Calculated properties

gaseous Ru(C6H6), name: (benzene)ruthenium; binary-encounter-Bethe (BEB) theory on Hartree-Fock orbitals with an ωB97M-V threshold (remark: not checked against measurements; Hartree-Fock's electronic state may differ from DFT's); total cross section for ionization by electron impact at 8 eV 0.705 Å²; total cross section for ionization by electron impact at 10 eV 1.86 Å²; total cross section for ionization by electron impact at 12 eV 3.30 Å²; total cross section for ionization by electron impact at 15 eV 5.67 Å²; total cross section for ionization by electron impact at 20 eV 9.63 Å²; total cross section for ionization by electron impact at 30 eV 15.2 Å²
CH3CH2CH3* → CH3CH2CH2* + H* on the Ni/Si-terminated NiSi(010) surface (lattice parameters b < a < c); rev-vdW-DF2 (remark: this method missed its lab check); activation energy (Ea) relative to the adsorbed reactant state 1.26 eV; ETS relative to the gas-phase reactant 0.94 eV
the gas-phase reaction GaCl2(NMe2) → GaCl2 + NMe2; PBE0-D3(BJ) (remark: not checked against measurements); bond dissociation enthalpy at 298 K 294.1 kJ/mol; ΔS of reaction at T = 298 K and p = 1 bar 189 J/(mol K)
bare Co(0001) versus methylated amorphous SiO2 (a model of SiOCH), with 2.8 Si-CH3 and 1.4 OH per nm², initial uptake of bis(ethylcyclopentadienyl)ruthenium after the inhibitor butanal (100 Pa; a layer with a one-molecule gap in each cell wherever it stays), precursor at 10 Pa; transition-state theory on rev-vdW-DF2//r2SCAN+rVV10 (no better than guessing on published processes) (remark: this method missed its lab check on sticking probabilities; first steps on ideal surfaces, not a film's selectivity; one patch of a glass that a learned potential made; the slab may have a lower form; this approach missed its lab check on selectivity; uptake on Co(0001) is rough; uptake on SiOCH may be too high); log10[uptake rate on Co(0001) / uptake rate on SiOCH] at 250 °C 1.5; log10[uptake rate on Co(0001) / uptake rate on SiOCH] at 350 °C 0.5
H loss from cyclo[C(CHCH)CHCHCHCHCH]* to the surface, giving cyclo[C(CHC)CHCHCHCHCH]* + H*, on Mo(111); rev-vdW-DF2; stretched C-H bond length in the TS geometry (bond breaking) 1.51 Å; magnitude of the imaginary frequency at the transition state in the rigid-slab approximation 844 1/cm; net charge on the adsorbate at the saddle point (Bader partitioning) -1.66 e; zero-point energy contribution to the forward activation barrier -0.04 eV
perovskite SrTiO3 with 1 Zr for Ti in 4 formula units, (110) film clamped to the lattice of SrRuO3, space group P1; r2SCAN+rVV10 (remark: not checked against measurements; for one orientation of the dopants); effective coordination number (ECoN) of Zr 6; maximum atomic displacement of Zr relative to its ideal position 0.03 Å; avg. bond distance for Ti 1.945 Å; minimum Ti bond distance d_min 1.881 Å; effective coordination number (ECoN) of Ti 5.8; maximum atomic displacement of Ti relative to its ideal position 0.11 Å
β-Si3N4(0001) surface with OH and NH densities of 6.0 and 6.0 nm⁻², respectively, reaction Ru(tmm)(CO)3 → Ru(tmm)(CO)2* + CO (Ru(tmm)(CO)3 = tricarbonyl(trimethylenemethane)ruthenium) at a full inhibitor layer of bis(dimethylamino)dimethylsilane (bound by SiMe2(NMe2)2 + H* → SiC4H12N* + C2H7N; 2.0 per nm²), less one molecule per cell,, A = 1.50 nm² per cell; r2SCAN+rVV10 (remark: the reference layer relaxed to a lower form; the slab has a lower form); Bader partial charge on the reacting O atom in the transition-state structure -1.47 e; Bader partial charge on the reacting Ru atom in the transition-state structure 0.89 e; Bader partial charge on the reacting C atom in the transition-state structure 1.13 e
isolated neutral B–I atom pair, state: lowest found, energy reference: free atoms; scalar-relativistic CCSD(T) (remark: not checked against measurements); pair potential V(r) at r = 1.1 Å 39.02 eV; pair potential V(r) at r = 1.2 Å 24.54 eV; pair potential V(r) at r = 1.3 Å 14.58 eV; pair potential V(r) at r = 1.4 Å 7.846 eV; pair potential V(r) at r = 1.5 Å 3.372 eV; pair potential V(r) at r = 1.6 Å 0.457 eV
Ir(CH2CHCH2)3/Al(CH3)2Cl/H2 thermal ALD of IrAl (dosed in that order) on Al/Ir-terminated IrAl(110), doses: 10 Pa for 2 s then 100 Pa for 10 s then 100 Pa for 10 s, with 5 s purges; a mean-field microkinetic model on optB88-vdW//rev-vdW-DF2 (worse than guessing on published processes) (remark: this model missed its lab check; the model has no sink for the precursor's carbon, so any that stays limits growth; some by-products' volatility is assumed); T_min of the ALD window (scan range 50–400 °C) 225 °C
TiN(001)–amorphous HfO2–TiN(001) junction with O added at an areal density of 5.2 nm⁻², Ti atom (bonded to 5 N at 1.99 to 2.25 Å and 1 O at 2.06 Å; bonded to the added N; in the electrode's outer plane) at interstitial N (1.2 Å outside the electrode's outer plane) in a stack; r2SCAN ΔSCF (remark: atoms' shifts narrowly missed their lab check; one small model of the interface; the stack has a lower, rebuilt form; includes a wider rearrangement of the stack); Ti 2p3/2 core-level binding energy referenced to EF and calibrated against one experimental peak 455.73 eV; Ti 2p BE shift vs. the mean BE inside the defect-free electrode 0.67 eV
bare Cu(111), reaction [C4H9N]H* + RuO4 → [C4H9N]ORuO2(OH)* at a full inhibitor layer of butylamine (bound by BuNH2 → C4H10N* + ½ H2; 6.1 per nm²), 1.48 nm² cell, gas at 10 Pa; transition-state theory on optB88-vdW//r2SCAN+rVV10 (remark: not checked against measurements; an unconfirmed saddle; the adsorbed precursor is ionized, so this holds only at about one per cell; with estimated vibrations); activation energy for reaction out of the adsorbed state from the Arrhenius equation at 250 °C 1.25 eV; log10 of the first-order rate constant for reaction of the adsorbed species, in s⁻¹, at 250 °C 0.3
reaction [InF2(H2O)4]⁺(aq) ⇌ [InF2(OH)(H2O)3](aq) + H⁺(aq); PBE0-D3(BJ)/SMD//B3LYP-D4 with no outer waters and a literature proton hydration energy (remark: the same calculation in ωB97M-V/SMD missed its lab check; the method's mean absolute error on like measurements is 4.1 log units; a structure keeps a stray imaginary mode); −log Ka at 25 °C 5.2